Computed values

At the r2SCAN+rVV10 level, CdMgSe2 in Pmmn, orthorhombic (in the unit cell of PbMgSe2) shows a R at 589 nm of 28.16 %, an index of refraction at 589 nm of 3.164, an index of refraction at 193 nm of 1.995 and an extinction coefficient k at 193 nm of 1.572. At the r2SCAN0 level, Cd5Be3S7Te in Cm, monoclinic shows a calculated band gap Eg of 3.31 eV. According to r2SCAN, In4Al2P5As in P3m1, trigonal (biaxial ε∥ = -0.8%, (0001) plane) has a cell volume per atom of 24.0 Å³/atom. At the MACE-MPA-0 (machine-learned potential) level, Sr4In2P in I4_1/amd, tetragonal (remark: without LO-TO splitting) shows a highest optical phonon frequency at Γ of 273 cm^-1.